Calculated properties

With the study of a defect (r2SCAN, against HSE06's band edges), we obtain for Sb<sub>Te</sub> in Na<sub>2</sub>BaTe<sub>2</sub> (P-3m1, No. 164) a ΔE<sub>f</sub> of the defect at midgap under optimal growth conditions for its formation of 0.60 eV.

With r²SCAN, we obtain for a neutral N vacancy in Si3B2N6 (I-43m) a change in total cell magnetization due to one vacancy of 1 μ_B.

With r²SCAN, we obtain for Sc<sub>2</sub>Nb<sub>2</sub>C<sub>3</sub> (R-3m, No. 166) a magnetic moment of 0.00 μ_B/atom.

With r²SCAN, we obtain for Pr<sub>6</sub>Dy<sub>9</sub>H<sub>4</sub>O<sub>15</sub>F<sub>11</sub> (Cm, No. 8) (remark: 4f moments left out) a magnetic moment of 0.00 μ_B/atom.

With r²SCAN, we obtain for SrLaY<sub>4</sub>O<sub>8</sub> (Pmn2<sub>1</sub>, No. 31) a magnetic moment of 0.00 μ_B/atom.

Calculations on Ta<sub>10</sub>Ni<sub>2</sub>Rh<sub>3</sub> (Pnnm, No. 58) with r²SCAN yield a volume of 16.1 Å^3/atom.

Calculations on CaPtGa<sub>4</sub> (Cmcm, No. 63) with r²SCAN yield a formation energy from the elements of -0.62 eV per atom.

With r²SCAN, we obtain for BaCaCdGa<sub>2</sub>GeO<sub>8</sub> (Pc, No. 7) a mass per unit volume of 5.15 g/cc, a decomposition energy ΔE<sub>d</sub> (compound minus competing phases) of 94 meV per atom and a cohesive energy of 4.88 eV per atom.